Formula  Symmetry  Case  Functional  Vacuum work function [eV]
Ca3Ru2O7  Cmc21  (001) surface, ending in 2 O over Ca  r2SCAN  4.21
Co2Ni7  P-31m, No. 162  (10-11) slab, CoNi2-terminated, with 3 Ni beneath  r2SCAN  4.50
Magnéli phase V8O15  -  (001) slab, O-terminated, with V2O, O, O and O beneath  r2SCAN  4.83
PtAuIn2  P-3m1, No. 164  (10-10) slab, In-terminated, with PtAu beneath  r2SCAN  4.03
NiPtSe4  P2/m, No. 10  (100) slab, Se-terminated, with Se and NiPt beneath  r2SCAN+rVV10  5.22
Sc2BiSe  R-3m, No. 166  (10-14) slab, Sc-terminated, with BiSe beneath  r2SCAN  3.54
ErAl2Ge2  P-3m1, No. 164  (10-12) slab, Ge-terminated, with Al beneath  r2SCAN  4.21
BaScPd2Ga2  P-3m1  (10-10) surface, ending in PdGa over BaSc  r2SCAN  3.77